DFT results

[GGA-PBEsol] rhombohedral ordered In₀.₅Ga₀.₅AlS₃ [R3]: longitudinal speed of sound in a polycrystal = 6.213 km/s, transverse speed of sound in a polycrystal = 3.296 km/s, elastic Debye temperature = 415.5 K
[PET-MAD-S 1.6 (machine-learned potential)] monoclinic ordered Al₀.₆In₀.₄P₀.₆Sb₀.₄ [Cm]: longitudinal speed of sound in a polycrystal = 4.968 km/s, transverse speed of sound in a polycrystal = 2.747 km/s, elastic Debye temperature = 307.9 K
[PET-OMAD-S (machine-learned potential)] monoclinic Ge₃Si₈Sn [C2]: longitudinal speed of sound in a polycrystal = 6.128 km/s, transverse speed of sound in a polycrystal = 3.486 km/s, elastic Debye temperature = 414.0 K
[PET-MAD-S 1.6 (machine-learned potential)] Al2In3GaN6 [Cm]: longitudinal speed of sound in a polycrystal = 6.928 km/s, transverse speed of sound in a polycrystal = 3.801 km/s, elastic Debye temperature = 537.7 K
[PET-OMAD-S (machine-learned potential)] SnGe2CSi8 [P1]: longitudinal speed of sound in a polycrystal = 6.527 km/s, transverse speed of sound in a polycrystal = 3.689 km/s, elastic Debye temperature = 455.6 K
[GGA-PBEsol] MgCd2Zn3O6 [P31m]: longitudinal speed of sound in a polycrystal = 5.357 km/s, transverse speed of sound in a polycrystal = 2.314 km/s, elastic Debye temperature = 330.1 K
[PET-MAD-S 1.6 (machine-learned potential)] monoclinic As₅Ga₃In₃Sb [Cm]: longitudinal speed of sound in a polycrystal = 4.177 km/s, transverse speed of sound in a polycrystal = 2.342 km/s, elastic Debye temperature = 260.0 K
[SevenNet-0 (machine-learned potential)] cubic barium metastannate [Pm3̄m]: longitudinal speed of sound in a polycrystal = 5.953 km/s, transverse speed of sound in a polycrystal = 3.441 km/s, elastic Debye temperature = 464.4 K [experimental value: longitudinal speed of sound 6150 m/s (cubic, single crystal, 298 K, flux-grown), transverse speed of sound 3333 m/s (cubic, single crystal, 298 K), Debye temperature 497 K (single crystal, calorimetric, flux-grown, undoped)]
[AM05] cubic ordered CsI₀.₇₅Br₀.₂₅ [Im3̄m]: longitudinal speed of sound in a polycrystal = 2.212 km/s, transverse speed of sound in a polycrystal = 1.290 km/s, elastic Debye temperature = 118.6 K
[GGA-PBEsol] galena (lead sulphide) [Fm3̄m]: longitudinal speed of sound in a polycrystal = 3.660 km/s, transverse speed of sound in a polycrystal = 2.074 km/s, elastic Debye temperature = 229.0 K [experimental value: longitudinal speed of sound 3460 m/s (NaCl type), transverse speed of sound 1900 m/s (300 K, ultrasonic pulse-echo), Debye temperature 228 K]
[GGA-PBE] Cu3NbSe3S [R3m]: longitudinal speed of sound in a polycrystal = 3.639 km/s, transverse speed of sound in a polycrystal = 2.150 km/s, elastic Debye temperature = 250.0 K
[GGA-PBEsol] Ba4TeSe3 [Pm-3m]: longitudinal speed of sound in a polycrystal = 3.601 km/s, transverse speed of sound in a polycrystal = 2.054 km/s, elastic Debye temperature = 203.6 K
[revPBE+D3(BJ)] cadmium(II) telluride: longitudinal speed of sound in a polycrystal = 3.214 km/s, transverse speed of sound in a polycrystal = 1.467 km/s, elastic Debye temperature = 151.7 K [experimental value: longitudinal speed of sound 3.35 km/s (zincblende), transverse speed of sound 1.7 km/s (zincblende, 300 K), Debye temperature 160 K (zincblende, calorimetric, low-temperature limit)]
[vdW-DF-cx] zinc-blende SnC [F-43m]: longitudinal speed of sound in a polycrystal = 5.811 km/s, transverse speed of sound in a polycrystal = 3.491 km/s, elastic Debye temperature = 451.4 K
[PET-OMat-S+D3(BJ) (machine-learned potential)] In3GaSb4 [P-43m]: longitudinal speed of sound in a polycrystal = 3.501 km/s, transverse speed of sound in a polycrystal = 1.827 km/s, elastic Debye temperature = 188.9 K
[GFN1-xTB (tight binding)] trigonal Ge₆SiSn₅ [P31m]: longitudinal speed of sound in a polycrystal = 4.288 km/s, transverse speed of sound in a polycrystal = 2.095 km/s, elastic Debye temperature = 233.1 K
[DFT-LDA] Na5Ag3Se4 [P-43m]: longitudinal speed of sound in a polycrystal = 3.822 km/s, transverse speed of sound in a polycrystal = 1.980 km/s, elastic Debye temperature = 236.0 K
[GGA-PBEsol] W12TaMo [P-1]: longitudinal speed of sound in a polycrystal = 5.235 km/s, transverse speed of sound in a polycrystal = 2.822 km/s, elastic Debye temperature = 374.0 K
[GGA-PBEsol] rock-salt caesium bromide: longitudinal speed of sound in a polycrystal = 2.310 km/s, transverse speed of sound in a polycrystal = 1.228 km/s, elastic Debye temperature = 113.5 K [experimental value: CsBr (CsCl type, Pm-3m): longitudinal speed of sound 2.491 km/s (single crystal, 286 K, Hill average of single-crystal constants, ultrasonic pulse), transverse speed of sound 1.408 km/s (single crystal, 298 K, Hill average of single-crystal constants, ultrasonic pulse), Debye temperature 151 K (298 K)]
[PET-OMAD-S (machine-learned potential)] Li3NbS4 [P-43m]: longitudinal speed of sound in a polycrystal = 3.182 km/s, transverse speed of sound in a polycrystal = 1.788 km/s, elastic Debye temperature = 196.6 K
[MACE-MPA-0 (machine-learned potential)] cubic CoFe₂Rh [Fm3̄m]: longitudinal speed of sound in a polycrystal = 6.086 km/s, transverse speed of sound in a polycrystal = 3.102 km/s, elastic Debye temperature = 443.1 K
[GGA-PBE] rhombohedral Cu₃S₃SeTa [R3m]: longitudinal speed of sound in a polycrystal = 3.666 km/s, transverse speed of sound in a polycrystal = 2.153 km/s, elastic Debye temperature = 253.8 K
[PET-OMAD-S (machine-learned potential)] monoclinic ordered Ga₀.₂Al₀.₄In₀.₄Sb [Cm]: longitudinal speed of sound in a polycrystal = 3.850 km/s, transverse speed of sound in a polycrystal = 2.125 km/s, elastic Debye temperature = 224.4 K
[MACE-MPA-0 (machine-learned potential)] InAl2Ga3N6 [Cm]: longitudinal speed of sound in a polycrystal = 7.399 km/s, transverse speed of sound in a polycrystal = 4.270 km/s, elastic Debye temperature = 617.0 K
[PET-OMAD-S+D3(BJ) (machine-learned potential)] monoclinic ordered Al₀.₅In₀.₃Ga₀.₂As [Pm]: longitudinal speed of sound in a polycrystal = 4.752 km/s, transverse speed of sound in a polycrystal = 2.552 km/s, elastic Debye temperature = 295.7 K
[GGA-PBEsol] antiperovskite Ca₃OPb [Pm3̄m] (remark: doubtful): longitudinal speed of sound in a polycrystal = 4.752 km/s, transverse speed of sound in a polycrystal = 2.926 km/s, elastic Debye temperature = 342.0 K
[GGA-PBEsol] gallium monoarsenide: longitudinal speed of sound in a polycrystal = 4.888 km/s, transverse speed of sound in a polycrystal = 2.847 km/s, elastic Debye temperature = 332.2 K [experimental value: longitudinal speed of sound 5.09 km/s (298 K), transverse speed of sound 3.35 km/s (single crystal, 300 K, piezoelectrically active shear mode), Debye temperature 358 K (single crystal, 200 K, calorimetric)]
[r²SCAN] cubic ordered LiZnAs₀.₂₅P₀.₇₅ [P4̄3m]: longitudinal speed of sound in a polycrystal = 5.932 km/s, transverse speed of sound in a polycrystal = 3.696 km/s, elastic Debye temperature = 482.4 K
[PET-OMAD-S+D3(BJ) (machine-learned potential)] monoclinic AlAs₄Ga₃In₂Sb₂ [C2]: longitudinal speed of sound in a polycrystal = 4.156 km/s, transverse speed of sound in a polycrystal = 2.183 km/s, elastic Debye temperature = 246.7 K
[DFT-LDA] rock-salt tin monotelluride (remark: doubtful): longitudinal speed of sound in a polycrystal = 3.818 km/s, transverse speed of sound in a polycrystal = 2.257 km/s, elastic Debye temperature = 237.5 K [experimental value: longitudinal speed of sound 3.25 km/s (ultrasonic pulse echo), transverse speed of sound 1838 m/s, Debye temperature 184 K (from elastic constants, ultrasonic pulse echo)]
[GGA-PBE] orthorhombic GeHfO₈Sn₂ [Immm]: longitudinal speed of sound in a polycrystal = 6.531 km/s, transverse speed of sound in a polycrystal = 3.567 km/s, elastic Debye temperature = 517.7 K
[MACE-MPA-0 (machine-learned potential)] PtCdPb [F-43m]: longitudinal speed of sound in a polycrystal = 2.505 km/s, transverse speed of sound in a polycrystal = 1.080 km/s, elastic Debye temperature = 125.4 K